First-principles data

TASK on r²SCAN geometries gives SiGe (space group F-43m) doped with Bi to 1.5×10²¹ cm⁻³ (6.25% substitution of Ge) (ordered alloy supercell, periodic charge-neutral doping, pristine r2SCAN lattice constants, SOC not included) (remark: not checked against measurements) an energy of the conduction valley at L relative to the band edge (undoped host) of 0.541 eV and a change on doping in the energy of the conduction valley at L relative to the band edge of 0.088 eV.
r²SCAN-D4//ωB97X-D3(BJ) predicts that the gas-phase dissociative ionization e⁻ + ZrMeF → ZrMe + F⁺ + 2 e⁻ (remark: not checked against measurements; a ground state's spin is unsure) has a thermochemical threshold energy at 0 K of 24.34 eV.